First-principles data

PBEsol gives the (010) surface of orthorhombic MgGeN2 (Pna21) (13.2 Å film) an E_surf of 1.80 J/m2.
PBE gives a (100)-oriented HInO2 surface (No. 31) (8.3 Å thin film) an E_surf of 1.14 J/m2.
r2SCAN predicts that a (11-20)-oriented TaMoC2 surface (No. 187) (4.4 Å thin film) has an E_surf of 3.17 J/m2.
PBEsol gives a (110)-oriented TiTaGe2Si2 surface (No. 22) (8.5 Å thin film) an E_surf of 2.34 J/m2.
PBE predicts that the (010) surface of In4AlAs5 (Cm) (6.5 Å film) has an E_surf of 0.53 J/m2.
MACE-MPA-0+D3(BJ) (machine-learned potential) gives the (10-10) surface of hexagonal Li3P (P63/mmc) (14.6 Å film) an E_surf of 1.77 J/m2.
PET-OMat-S (machine-learned potential) predicts that a (110)-oriented InPb4Te5 surface (No. 139) (9.6 Å thin film) has an E_surf of 0.17 J/m2.
PBE+D3(BJ) predicts that the (110) surface of Na2S (Fm-3m) (20.3 Å film) (remark: doubtful: it includes the strain energy of another functional's geometry) has an E_surf of 0.61 J/m2.
LDA predicts that a (110)-oriented LiPd2Sn surface (No. 225) (4.4 Å thin film) (remark: doubtful: it includes the strain energy of another functional's geometry) has an E_surf of 1.09 J/m2.
r2SCAN predicts that the (11-20) surface of AlInO3 (R3c) (7.7 Å film) has an E_surf of 1.49 J/m2.
PBE gives a (100)-oriented tetragonal hafnium oxide surface (10.7 Å thin film) (remark: doubtful: it includes the strain energy of another functional's geometry) an E_surf of 1.00 J/m2.
r2SCAN gives the (10-11) surface of AlB2-type NbB2 (P6/mmm) (16.6 Å film) an E_surf of 1.81 J/m2.